We ran DFT-HSE06 on BaSbO3 (C2/m, No. 12) (uniaxially strained by +0.75% along [001]) and found that its volume is 15.2 A^3/atom.
We ran rVV10 on C12H12Br2Cl2AuN2 (P-1) (+1.2% uniaxial strain along [100]) and found that its density of states N(E) averaged over approximately E_F ± 0.4 eV is 0.091 states/eV per atom.
We ran DFT-r2SCAN on NaAgI6 (P-1, No. 2) (biaxial ε_∥ = +1.5%, (001) plane) and found that its E_strain is 0.797 meV atom⁻¹ and its average in-plane stress (σ_xx + σ_yy)/2 (tensile > 0) is 0.187 GPa.
We ran rev-vdW-DF2 on HfZrV2Se8 (P2/m, No. 10) (pressurized to 3 GPa) and found that its volume is 20.9 A^3/atom.
We ran DFT-HSE06 on Ba4Si2N4Br2ICl (P1, No. 1) and found that its calculated energy band gap is 3.76 eV.
We ran MEAM (force field) on AgCu (R-3m, No. 166) and found that its c44 is 68.77 GPa, its Poisson's ratio ν_H in the Hill approximation is 0.348, its polycrystalline P-wave velocity is 4.457 km s⁻¹, its polycrystalline transverse sound velocity is 2.152 km s⁻¹ and its Debye temperature (elastic) is 293.9 K.
We ran DFT-HSE06 on Fe2CoMn3 (P2/m, No. 10) (biaxial ε_∥ = -1.5%, (010) plane) and found that its magnetic moment is 0.00 μB per atom.
We ran DFT-PBEsol on URhSi5 (P4/mmm, No. 123) and found that its volume is 15.5 A^3/atom.